We ran PBEsol on r²SCAN geometries on aluminum diffusing by the vacancy mechanism in hexagonal NTa (space group P-6m2) (on the Ta sublattice, in a pair with one Ta vacancy) (remark: not checked against measurements; a structure wasn't relaxed in its final electronic state) and found that its impurity–vacancy binding energy (positive if attractive) is 0.45 eV.
When an O atom (bonded to 4 In; 3.35 Å from the defect) at an O vacancy holding one H (charge -1; as H on metal; the missing O was bonded to 2 In and 1 Zn; nearest metals In at 2.0 Å, In at 2.1 Å, Zn at 2.7 Å, Zn at 3.5 Å and In at 3.6 Å) in reduced-density amorphous InGaZnO4 (ρ = 5.53 g cm⁻³) is calculated with r²SCAN (remark: such values missed their lab check; a learned potential made the glass; it may ionize in a larger cell; metals trap two of the electrons, and in HSE06 such forms are almost never as stable as charge +1), the ¹⁷O quadrupole coupling constant (C_Q) is 2.60 MHz and the asymmetry η_Q of the quadrupole coupling tensor is 0.52.
We ran HSE on V(O)-Cl(O) in monoclinic O2Zr (space group P21/c) (lowest-energy configuration for each charge state) (remark: its two charges lie on unlike sites or axes; not checked against measurements) and found that its (2+/3+) CTL above the VBM is 3.88 eV, its pressure coefficient of ε(+3/+2) − E_V is -33 meV/GPa and its pressure coefficient of the (+3/+2) transition level relative to the conduction band, as depth below the CBM is 29 meV/GPa.
When one Pt atom on a free-standing h-BN sheet, one layer thick, with a 21.8° grain boundary built from 5-7 dislocation cores with B-B bonds (TS for passing through the sheet) is calculated with r²SCAN+rVV10, the out-of-plane position relative to the sheet center plane is 0.32 Å, the Pt Bader charge is -0.71 e, the atomic moment of platinum by Hirshfeld analysis is 0.00 Bohr magnetons, the M_tot is 0 Bohr magnetons, the nearest-neighbour Pt–B distance is 1.95 Å and the nearest-neighbour Pt–N distance is 1.97 Å.
When Ta substituting for Al at the (101)[010] symmetric tilt grain boundary in θ-CuAl2 (substituting on the most compressed Al site, one solute atom per 0.92 nm²) is calculated with r²SCAN (remark: not checked against measurements; a lower structure of the clean boundary exists), the segregation energy from substitutional solution in the CuAl2 bulk (negative when the solute is bound) is 0.67 eV.
When the reaction P-O + H2O → P-OH + H-O of one molecule with one P-O bond in B/P co-doped amorphous silica (3 B and 2 P per 14 Si, Si28B6P4O75 supercell) (lowest value found among bonds of this type) is calculated with rev-vdW-DF2 on r²SCAN+rVV10 geometries (remark: barely checked against measurements; the glass is a bond-switching model; probably about 0.2 eV too low, to judge by coupled cluster on molecules; a higher saddle may lie on the way; the H passes by way of another atom), the transition state energy E_TS (referenced to the free gas and pristine glass) is 0.74 eV.
We ran r²SCAN+rVV10 on a free-standing (-101) film of 8 cation layers cut from monoclinic (P21/c) HfO2 (with 1 HF taken up on each face per 35 Å² cell) (remark: not checked against measurements; sensitive to the arrangement of H; the k-mesh can miss a band edge) and found that its bulk-referenced electron affinity (average of the two surfaces) is 3.12 eV.
We ran harmonic transition-state theory on rev-vdW-DF2 on the reaction AlH(N(CH3)2)2* → Al(N(CH3)2)2* + H* on Al-terminated RuAl(100) (remark: this method missed its lab check on barriers) and found that its log10 k_f(200 °C) in s⁻¹ is 1.3, its log10 k_f(300 °C) in s⁻¹ is 3.5, its log10 k_f(400 °C) in s⁻¹ is 5.0, its log₁₀(k_−1/s⁻¹), reverse step, per site with θ = 1 for each reacting adsorbate, T = 300 °C is 11.1 and its log10 of the reaction probability per gas-surface collision at 300 °C is 0.0.
When a rearranged form of amorphous SiO2 with free OH, after adsorbing 2.8 HF per nm² (1.45 nm² cell) is calculated with r²SCAN+rVV10 (remark: a rebuilt layer, which a real surface needn't reach; from a provisional projection; one patch of a glass that a learned potential made), the pre-modification mean ICOHP of the back bonds to Si that survive, at surface O that becomes bonded to 1 added H is -8.92 eV and the avg. ICOHP (O–Si back bonds, intact), after modification, surface O bound to 1 added H is -9.48 eV.
We ran LC-ωPBE-D3(BJ)/SMD//B3LYP-D4 with no outer waters and a literature proton hydration energy on the deprotonation of [Pd(H2O)4]²⁺ in water to give [Pd(OH)(H2O)3]⁺ and H⁺ (remark: the same calculation in ωB97M-V/SMD missed its lab check; the method's mean absolute error on like measurements is 4.1 log units) and found that its −log K_a at 25 °C is 0.4.
When Al(CH3)Cl2/Al3Sc(111) with mixed Al/Sc termination is calculated with RPBE//rev-vdW-DF2 (remark: the same calculation in rev-vdW-DF2 missed its lab check), the adsorption energy, with more negative values meaning stronger binding is -0.78 eV and the formation energy ΔE_f with respect to solid aluminum and gaseous CH4, HCl and H2 is -2.20 eV.
When an isolated neutral F–Al atom pair (energies in the center-of-mass system, classical scattering by the repulsive branch of the lowest state identified) is calculated with scalar-relativistic CCSD(T) (remark: not checked against measurements), the momentum transfer cross-section σ_mt at a collision energy of 100 eV is 2.11 Å², the momentum transfer cross-section σ_mt at a collision energy of 300 eV is 1.10 Å², the momentum transfer cross-section σ_mt at a collision energy of 1000 eV is 0.454 Å² and the momentum transfer cross-section σ_mt at a collision energy of 3000 eV is 0.181 Å².
We ran transition-state theory on r²SCAN+rVV10 on the reaction O-H* + SiMe3(NMe2) → O-SiMe3* + HNMe2 (SiMe3(NMe2) = (dimethylamino)trimethylsilane) on 4H-SiC(0001) slab with every top-layer silicon atom terminated by one OH group (at a gas pressure of 10 Pa, in a 0.98 nm² simulation cell) (remark: this method missed its lab check on sticking probabilities; a higher saddle may lie on the way; on the hexagonally stacked one of this polytype's two terraces) and found that its log10 of the site-normalised net rate (s⁻¹) at 150 °C, parallel reactions not considered is -18.7, its log10 of the site-normalised net rate (s⁻¹) at 250 °C, parallel reactions not considered is -16.1, its log10 of the site-normalised net rate (s⁻¹) at 350 °C, parallel reactions not considered is -14.4 and its log10 of the site-normalised net rate (s⁻¹) at 450 °C, parallel reactions not considered is -13.1.
When an In atom (with a share of the trapped electrons; neighbours O at 2.09, 2.24, 2.30, 2.35 and 2.61 Å; nearest metal In at 2.83 Å; 2.66 Å from the defect) at interstitial H (charge -1; as a hydroxyl; nearest metals In at 2.4 Å, In at 2.7 Å, In at 2.7 Å, In at 2.7 Å and In at 2.8 Å) in a-In-Zn-O (cation ratio In:Zn = 5:1) is calculated with LAK ΔSCF on r²SCAN geometries (remark: not checked against measurements; a learned potential made the glass; it may ionize in a larger cell; metals trap two of the electrons, and in HSE06 such forms are almost never as stable as charge +1; without the cell's charged background, about 0.2 eV higher per unit of positive charge), the In 3d binding energy relative to the average for indium in the defect-free film is -0.46 eV.
When a Si atom (bonded to 1 F at 1.59 Å and 3 C at 1.81 to 1.89 Å; bonded to the added F; 0.8 Å into the 4H-SiC from the interface) at a Si dangling bond (backed by three C) with added F (charge 0; 0.2 Å into the 4H-SiC from the interface) in a stack of SiO2 on 4H-SiC(11-20) is calculated with PBEsol ΔSCF on HSE06 geometries (remark: atoms' shifts narrowly missed their lab check; one small model of the interface; the frozen core made Si's shifts 12% too large in test molecules), the defect-induced shift in the Si 2p binding energy of the same atom is 0.78 eV, the initial-state contribution to the Si 2p core-level shift relative to the same atom without the defect is 0.62 eV and the Si 2p ΔBE, final-state part (with defect minus without, same atom) is 0.16 eV.
We ran rev-vdW-DF2 on an ordered monolayer of the phosphonic acid C6H6F9O3P (R-PO(OH)2 → RPO3H* + H*, R = 1H,1H,2H,2H-perfluorohexyl, H* on a surface anion) on bare α-Al2O3(0001) (3.41 molecules per nm², 2 per cell) (remark: not checked against measurements; protons moved, so the layer isn't quite the equation's product; includes a rearrangement of the surface) and found that its reaction energy per molecule relative to the uncoated surface and gas-phase molecules (negative = favorable) is -3.99 eV and its area-normalized reaction energy with respect to the uncoated substrate and the vapor (negative values favorable) is -13.6 eV/nm².
We ran r²SCAN on copper at the coincidence-lattice interface between the (110) face of Mo and the (001) face of TiN (solute on the most open Mo site, one per 0.84 nm², 12:10 cell match, 26.2° rotation, TiN strain -1.9% and -4.1%) (remark: not checked against measurements; an idealized interface, with no sites tried inside the TiN) and found that its ΔE_seg (bulk Mo substitutional reference, negative = exothermic segregation) is -0.42 eV.
We ran GGA-PBEsol on V(Ni)-Cu(Ni) in fcc Ni (at the energy minimum of the migration path) (remark: a rival form or path lies close; the same calculation in RPBE missed its lab check) and found that its lowest eigenvalue of the elastic dipole tensor (positive for lattice expansion) is -4.4 eV, its P_2, elastic dipole tensor eigenvalue with P_1 ≤ P_2 ≤ P_3 (positive for expansion) is -4.0 eV and its P_1 (elastic dipole principal values ordered P_1 ≥ P_2 ≥ P_3, positive for dilatation of the crystal) is -3.9 eV.
When an O atom (neighbours Ga at 1.83 Å (which has 4 O), Zn at 1.95 Å (4 O), Zn at 1.97 Å (4 O); 2.98 Å from the defect) at an O vacancy holding one H (charge -1; as H on metal; the missing O was bonded to 1 In, 1 Ga and 1 Zn; nearest metals Ga at 1.7 Å, In at 2.1 Å, Zn at 2.5 Å, Ga at 2.9 Å and Ga at 3.1 Å) in amorphous 1:2:1 indium-gallium-zinc oxide is calculated with HSE06 ΔSCF on r²SCAN geometries (remark: not checked against measurements; a learned potential made the glass; it may ionize in a larger cell; metals trap two of the electrons, and in HSE06 such forms are almost never as stable as charge +1; without the cell's charged background, about 0.2 eV higher per unit of positive charge), the O 1s binding energy relative to the average for oxygen in the defect-free film is 0.03 eV.
When dissociative ionization of gas-phase RhOCl by electron impact to give RhO⁺ + Cl + 2e⁻ is calculated with ωB97M-V//ωB97X-D3(BJ) (remark: not checked against measurements), the thermochemical onset at 0 K is 11.82 eV.
We ran HSE06 on r²SCAN geometries on an O atom (bonded to 1 Ga and 3 Zn at 1.93 to 2.13 Å) in a-Ga-Zn-O (cation ratio Ga:Zn = 1:5) (non-defective cell, melt-quench realization 2) (remark: such values missed their lab check; a learned potential made the glass) and found that its ¹⁷O quadrupole coupling constant (C_Q) is -3.36 MHz.
We ran r²SCAN+rVV10 on rescaled rev-vdW-DF2 geometries on As in place of one Si atom in the top plane of the Si-terminated C49-TiSi2(021) surface (axes a < c < b) (remark: the same calculation in rev-vdW-DF2 missed its lab check on pure metals; the real surface would probably be partly covered by its own adatoms) and found that its E_subst for As replacing Si, with μ(As) = E(AsH3, gas) − (3/2)E(H2, gas) and μ(Si) = E(solid Si) per atom is -1.76 eV and its segregation energy relative to the equivalent site 5.4 Å below the surface (negative if this site is favored) is -1.36 eV.
When the reaction IrH(PF3)4(g) + 9/2 H2O2(g) → Ir(s) + 4 POF3(g) + 5 H2O(g) is calculated with ωB97M-V with measured sublimation enthalpies (remark: this method missed its lab check), the ΔH(298 K) of reaction is -15.37 eV.
When an O atom (bonded to 4 Zn; 3.65 Å from the defect) at an O vacancy holding one H (charge +1; as H on metal; the missing O was bonded to 2 Ga and 1 Zn; nearest metals Zn at 1.9 Å, Ga at 1.9 Å, Ga at 1.9 Å, Ga at 3.2 Å and Ga at 3.4 Å) in amorphous In-Ga-Zn oxide (In:Ga:Zn = 1:1:4) is calculated with HSE06 on r²SCAN geometries (remark: such values missed their lab check; a learned potential made the glass; the sign means little, as η is near 1), the ¹⁷O quadrupole coupling constant (C_Q) is 2.81 MHz.
When inward transport of atomic hydrogen at the TaSi2 (10-12) facet terminated by silicon (H coverage 1.0 × 10¹⁴ cm⁻², on-surface → subsurface (to 2.15 Å depth), lowest-energy site for each) is calculated with BEEF-vdW on rescaled rev-vdW-DF2 geometries (remark: not checked against measurements), the overall classical barrier height (ZPE excluded) is 1.05 eV.
When an extra La atom in amorphous Al2O3 (Fermi level at mid-gap) is calculated with PBEsol on r²SCAN geometries (remark: not checked against measurements; a learned potential made the glass), the energetically favoured charge state is 3 e.
When the etch step *Ga + *OH + HI(g) → *Ga-I + H2O(g) (HI turning OH into H2O) on GaAs(110), with one OH on each top Ga and one H on each top As (1.35 nm² cell) is calculated with transition-state theory on ωB97M-V//r²SCAN+rVV10 (remark: not checked against measurements; a higher saddle may lie on the way; the saddle covers only a later part of the step; the surface is metastable, as it has a lower form), the log10 of the first-order rate constant for the step from the initial state, in s⁻¹, at 25 °C is 11.4, the log10 of the first-order rate constant for the step from the initial state, in s⁻¹, at 250 °C is 11.7 and the log10 of the first-order rate constant for the step from the initial state, in s⁻¹, at 600 °C is 11.9.
When an In atom (neighbours O at 2.08, 2.14, 2.16 and 2.39 Å; nearest metal Zn at 3.24 Å; 2.04 Å from the defect) with the most spin in its sphere at an O vacancy (charge +1; the missing O was bonded to 1 In, 1 Ga and 1 Zn; nearest metals In at 2.0 Å, Ga at 2.1 Å, Zn at 2.2 Å, Ga at 3.3 Å and Ga at 3.7 Å) in amorphous In-Ga-Zn oxide (In:Ga:Zn = 1:4:1) is calculated with r²SCAN (remark: a learned potential made the glass; this form is never the stable one in HSE06), the s-channel spin population in the atom's projector augmented-wave sphere is 0.136 electrons, the spin-up minus spin-down p occupancy of the atom's PAW sphere is 0.072 electrons and the atomic d spin population ρ_d within the PAW radius is 0.006 electrons.
When the reaction Co* + 2 Cl* + CO(g) → Co vacancy + CoCl2(CO)(g) at a top Co atom (originally bonded to 5 Cl) on CoCl2(10-14) slab (simulation cell with a 1.49 nm² cross-section parallel to the surface) is calculated with rev-vdW-DF2//r²SCAN+rVV10 (remark: not checked against measurements; another spin state is close in energy), the energy of the overall reaction per atom removed is 0.93 eV.
When the gas-phase ion-pair formation e⁻ + BEt2Cl → BEt2⁺ + Cl⁻ + e⁻ is calculated with ωB97M-V//ωB97X-D3(BJ) (remark: not checked against measurements), the thermochemical onset at 0 K is 7.60 eV.
When TiCl4 on the bare p(2×2)-reconstructed Ge(100) surface with buckled dimers (adsorbed as the whole molecule, 0.78 per square nanometre) is calculated with HSE06-D3//r²SCAN+rVV10 (remark: the same calculation in r2SCAN+rVV10 missed its lab check), the E_ad (negative values indicate attraction to the surface) is -1.41 eV.
We ran rev-vdW-DF2//r²SCAN+rVV10 on bis(ethylcyclopentadienyl)ruthenium adsorbed on a full inhibitor layer of benzenethiol (bound by PhSH → C6H5S* + ½ H2; 2.8 per nm²), less one molecule per cell, on clean TiN (100) facet (cell footprint 1.78 nm²) (remark: not checked against measurements; its electronic state is in doubt) and found that its energy change on adsorption of the intact molecule (negative if bound) is -0.78 eV.